CH3I adsorbed on Mo(110) / detailed balance with unit sticking on r2SCAN+rVV10//rev-vdW-DF2 (remark: the same calculation in rev-vdW-DF2 missed its lab check on binding energies) / common logarithm of the desorption rate coefficient k_des in s⁻¹ at 200 °C 0.6 / common logarithm of the desorption rate coefficient k_des in s⁻¹ at 300 °C 3.1 / common logarithm of the desorption rate coefficient k_des in s⁻¹ at 400 °C 4.8
hydrogenated amorphous silicon nitride (SiN:H) with 20% H (modelled as Si44N62H26), reaction Si-H + H2 → Si-H + H2 of one molecule with one Si-H bond, at one 1.45 Å bond picked as typical, with the attacked Si bonded to 1 H and 3 N, and the leaving H to 1 Si / r2SCAN+rVV10 (remark: barely checked against measurements; the glass is a bond-switching model; probably about 0.2 eV too low, to judge by coupled cluster on molecules; a higher saddle may lie on the way) / ΔE‡ (relative to the separated gas molecule and glass) 2.66 eV / activation energy relative to the molecule's lowest-energy state next to the bond 2.14 eV
polar orthorhombic HfO2 with Ce substituting for 6.25% of the cations, (001) film, -1% biaxial strain, one Hf30Ce2O64 SQS / r2SCAN+rVV10 / average AIM (Bader) charge of Ce 2.41 e / average AIM (Bader) charge of Hf 2.73 e / average AIM (Bader) charge of O -1.35 e
amorphous phase of In-Ga-Zn-O with 1:4:1 cation stoichiometry, O atom (bonded to 2 In, 1 Ga and 1 Zn; 3.63 Å from the defect) at an O vacancy (charge +2; the missing O was bonded to 2 In and 1 Ga; nearest metals Ga at 2.2 Å, In at 2.5 Å, In at 2.6 Å, Ga at 3.1 Å and In at 3.4 Å) / LAK on r2SCAN geometries (remark: such values missed their lab check; a learned potential made the glass) / ¹⁷O C_Q -3.18 MHz